Formula; Space group; Case; Functional; Remark; Result
amorphous indium-gallium oxide (1:5 In:Ga); -; O atom (bonded to 3 Ga at 1.84 to 2.15 Å), defect-free, melt-quenched sample 4; r2SCAN; "such values missed their lab check; a learned potential made the glass"; "¹⁷O quadrupolar coupling constant C_Q 5.55 MHz; electric field gradient asymmetry parameter 0.47"
RuCp2 adsorbed on bare Si0.5Ge0.5(100), with buckled dimers (p(2×2)); -; associative (non-dissociative) adsorption at 0.82 nm⁻²; r²SCAN+rVV10; "partly dissociated, with a bond stretched by over 18%; one random arrangement of the alloy"; largest change in C-H bond length on adsorption 0.021 Å
the reaction NH3* → NH2* + H* on Mo(110) precovered with 1.7 acac per nm²; -; 1.75 nm² cell, acac: acetylacetonate; r²SCAN+rVV10//rev-vdW-DF2; "not checked against measurements; the search may have missed a lower arrangement of the layer"; reaction energy with each species adsorbed separately -1.07 eV
α-Al2O3; R-3c; C on O's site next to Ga on Al's site, charge -1, spin 1/2, about C1 symmetry, nucleus: Al with 5 O at 1.88 to 2.05 Å and 1 C at 1.89 Å, 1.89 Å from the atom with the most spin; HSE06; -; "²⁷Al nuclear quadrupole coupling constant (NQCC) -15.6 MHz; asymmetry parameter η 0.18; N↑ − N↓ in the atom's Voronoi cell 0.014 electrons; s-projected spin magnetization within the atom's PAW sphere -0.002 electrons; d-orbital spin population in the atom's PAW sphere 0.005 electrons"
transition state of the gas-phase protolysis WHCp2Cl + HCl → WCp2Cl2 + H2; -; singlet PES; ωB97X-D3(BJ); -; "forming H–H bond length 0.78 Å; Mayer bond order for the newly forming hydrogen–hydrogen bond 0.79"
AlH3(a) → AlH2(a) + H(a) on the Al-terminated (100) face of NiAl; -; -; harmonic transition-state theory on rev-vdW-DF2; this method missed its lab check on barriers; "log10 of the forward rate constant in s⁻¹ at 200 °C 9.6; log10 of the forward rate constant in s⁻¹ at 300 °C 10.3; log10 of the forward rate constant in s⁻¹ at 400 °C 10.8; log₁₀(k_−1/s⁻¹), reverse step, per site with θ = 1 for each reacting adsorbate, T = 300 °C 9.0; log10 of the reaction probability per incident gas molecule at 300 °C 0.0"
a-In–Ga–Zn–O with cation ratio In:Ga:Zn = 1:2:1; -; "In atom (with a share of the trapped electrons; neighbours O at 2.08, 2.17, 2.29 and 2.38 Å; nearest metal Ga at 2.71 Å; 4.93 Å from the defect) at interstitial H (charge -1; as a hydroxyl; nearest metals Ga at 2.4 Å, Ga at 2.5 Å, In at 3.1 Å, Ga at 3.3 Å and Ga at 3.3 Å)"; r2SCAN; "such values missed their lab check, which had only other elements; a learned potential made the glass; metals trap two of the electrons, and in HSE06 such forms are almost never as stable as charge +1; includes a lasting rearrangement of the glass"; "C_Q (e²qQ/h) of ¹¹⁵In -276 MHz; electric field gradient asymmetry parameter 0.62"
β-Si3N4(0001) with NH2 and NH coverages of 6.0 and 6.0 nm⁻²; -; etch step (*N)2(*NH)SiCl + HF(g) → (*N)2(*NH)SiF + HCl(g) (HF replacing Cl), supercell cross-section 1.50 nm²; HSE06-D3(BJ)//r²SCAN+rVV10 with a CCSD(T) cluster correction; r2SCAN+rVV10 missed its lab check on barriers; energy barrier from the adsorbed reactants to the transition state 2.08 eV
hydroxylated monoclinic HfO2(001), with 7.6 bridging OH per nm²; -; "F atom (bonded to Si; F-Si 1.64 Å) of intact adsorbed SiF4, coverage 0.95 per nm²"; r²SCAN on r²SCAN+rVV10 geometries; -; "Bader atomic charge q(F) in the electronic ground state -0.85 e; q_Bader(F) with the core hole (hole charge included) -0.02 e; adsorbate Bader electron gain in the core-hole state (overstates charge transfer) 0.11"
NiSi2; Fm-3m; Li migration by the vacancy mechanism, on Si's site, paired with a vacancy of Si; r2SCAN; "not checked against measurements; may not be converged with the cell's size"; binding energy of the solute–vacancy pair (positive values mean binding) -0.22 eV
amorphous indium-zinc oxide (5:1 In:Zn); -; "O atom (of a hydroxyl; neighbours In at 2.18 Å (which has 4 O), In at 2.32 Å (6 O), In at 2.32 Å (6 O); H at 0.979 Å; 0.98 Å from the defect) at interstitial H (charge -1; as a hydroxyl; nearest metals In at 2.4 Å, In at 2.7 Å, In at 2.8 Å, In at 2.8 Å and Zn at 3.2 Å)"; r²SCAN ΔSCF; "a learned potential made the glass; it may ionize in a larger cell; metals trap two of the electrons, and in HSE06 such forms are almost never as stable as charge +1; includes a lasting rearrangement of the glass; without the cell's charged background, about 0.2 eV higher per unit of positive charge"; O 1s chemical shift in binding energy, referenced to the average of all O sites in the defect-free film 2.01 eV
Al-As hydrolysis step in acidic wet etching of AlAs (modeled by the Al(OH)2(H2O)-AsH2 cluster) with aqueous H3O⁺; -; hydrolytic pathway, 1 M etchant, 3 added explicit waters; ωB97M-V/SMD//B3LYP-D4; "this method missed its lab check; the metal has fewer neighbors than in many solids, so may react far more easily than its film; the metal may hold too few waters; ωB97M-V's barriers on metals are below measured ones"; "ΔE‡_elec(gas) contribution to ΔG‡ (25 °C) 102.9 kJ/mol; continuum solvation correction ΔΔG_solv to the free-energy barrier at 25 °C -70.0 kJ/mol; vibrational zero-point term in the activation Gibbs energy at T = 25 °C 3.9 kJ/mol; thermal enthalpy contribution to the Gibbs free energy of activation at 25 °C -3.4 kJ/mol; entropic component of the activation free energy (−TΔS, 25 °C) 9.1 kJ/mol"
the aqueous cleavage of the In-N bond of In(OH)2(H2O)-NHIn(OH)2(H2O) (a cluster model of InN) by HF2⁻; -; 3 further explicit waters, etchant at 1 mol/L, a path on which the metal first binds the new group; ωB97M-V/C-PCM//B3LYP-D4; "this method missed its lab check; the change with temperature is unreliable; the metal has fewer neighbors than in many solids, so may react far more easily than its film; the metal may hold too few waters; ωB97M-V's barriers on metals are below measured ones; forms with a further bridge, which can be much lower, were left out"; per-bond log10 TST rate (rate in s⁻¹) for 1 M etchant at T = 80 °C 4.3
amorphous gallium-zinc oxide (2:1 Ga:Zn); -; O atom (neighbours Ga at 1.86 Å (which has 4 O), Ga at 1.87 Å (4 O), Ga at 1.90 Å (5 O)), quenched sample no. 6, free of defects, convolved with a 1 eV broadening function, energies calibrated on the observed peak of ZnO; r²SCAN with a full core hole; "such values missed their lab check; a learned potential made the glass"; "photon energy at which the O K-edge absorption cross section first reaches 0.25 Mb 533.18 eV; normalized first moment of the O K-edge XAS spectrum over 528–548 eV 538.74 eV; O K-edge XANES peak energy (peak 1 of 2) 534.6 eV; O K-edge XAS peak position (peak 2 of 2) 537.9 eV"
m-phase HfO2 (P21/c) containing yttrium at 6.25% and vanadium at 6.25% of all cations; -; fully relaxed, single Hf28Y2V2O64 SQS; r2SCAN; not checked against measurements; ΔE vs. Pca2_1 -50.3 meV per formula unit
MoC; P-6m2; migration of the Ta interstitial; r2SCAN; not checked against measurements; energy of the true interstitial relative to the lowest-energy configuration, in which it occupies a host site 1.26 eV